DFT results

Ta2AsP (Imm2) by r2SCAN+rVV10 → DOS within ~0.2 eV of EF 0.128 states/eV per atom
Ge3Si3N8 (P-6), +1.6% biaxial strain in the (0001) plane, other dimensions held by HSE06@PBE → computed direct band gap 4.339 eV